- interstitial H near the interface of Al2O3 on Al0.25Ga0.75N(0001), 5.0 Å into the amorphous Al2O3 from interface 1, the Ga face, (0001), of Al0.25Ga0.75N against Al2O3, bonded to 1 O at charge +1, bonded to 2 Al at charge -1: HISS (remark: one site in one model; shallow levels aren't counted; its depth differs with its charge) stable charge with the Fermi level at the VBM of Al0.25Ga0.75N 1 e, stable charge with the Fermi level at the CBM of Al0.25Ga0.75N -1 e
- V_N near the interfaces of Si₃N₄ on polar-terminated Al₀.₂₅Ga₀.₇₅N, interface 2 between Al₀.₂₅Ga₀.₇₅N (N face, (0001̄)) and amorphous Si₃N₄, 5.3 Å into the Si₃N₄, 3 Si nearest neighbours: HISS (remark: one site in one model; shallow levels aren't counted; includes a wider rearrangement of the stack) stable charge with the Fermi level at the VBM of Al0.25Ga0.75N 3 e, stable charge with the Fermi level at the CBM of Al0.25Ga0.75N -1 e